DFT results

With DD-PBE0 on HSE06 geometries, we obtain for the Ba–Ba complex (Ba_Hf–Ba_Hf) in m-hafnium oxide (charge -1, spin 1/2, about C1 symmetry, nucleus: Ba with 10 O at 2.32 to 3.31 Å, part of the defect, 2.45 Å from the atom with the most spin) (remark: this charge is never the stable one) a quadrupole coupling constant eQV_zz/h of ¹³⁷Ba of -115 MHz and a net spin within the atom's Voronoi cell of 0.022 electrons.